Simulation summary

We ran PBE0-D4//rev-vdW-DF2 on gaseous InAsC12H28 in the saturated vapor over solid In2(C8H18As)2(Et)4 (C8H18As has SMILES CC(C)(C)[As-]C(C)(C)C) (molecular crystal, SG P2/c, 2 f.u./primitive cell) (remark: the same calculation in rev-vdW-DF2 missed its lab check on differences between like compounds; melting and decomposition are ignored; this method overstates metal-organics' vapor pressures, on average over tenfold) and found that its mole fraction x at the 1 Torr vapor-pressure temperature is 2.1e-05.